Calculated properties

The (1 1 0) facet of ZrRhCuIn [F-43m] (9.1 Å thick film) was studied in WC, where its E_vac − E_F equals 3.71 eV.
Cu substituting for Nb in A15 Nb3Sn [Pm-3n] (1 in 24) was studied in vdW-DF, where its near-Fermi-level density of states (DOS, window half-width ≈ 0.4 eV) equals 0.997 states/eV per atom.
Within r2SCAN+SOC, Sn₆AsTe₃S₂ [C2/m] is found to have a near-Fermi-level density of states (DOS, window half-width ≈ 0.4 eV) of 0.300 states/eV per atom.
The (001) surface of bct Sn [I4/mmm] (6.7 Å film) was studied in r²SCAN (remark: doubtful), where its E_vac − E_F equals 4.27 eV. When Sn (A5, I41/amd) is measured, the work function is 4.31 eV (photoelectric).